{"formula": "dissociation of adsorbed Ru(dmbd)(CO)3 into adsorbed Ru(CH3C(CH)C(CH2)CH3)(CO)3 and adsorbed H on Ru(0001) carrying 7.5 preadsorbed NH per nm²", "case": "1.59 nm² cell, dmbd: 2,3-dimethylbutadiene", "xc": "r2SCAN+rVV10//rev-vdW-DF2", "remark": "the same calculation in rev-vdW-DF2 missed its lab check on clean surfaces' barriers; a ligand is bound by another atom than usual; the layer has a lower arrangement that the search missed", "ETS − EIS, with the adsorbed reactant as initial state [eV]": 1.19}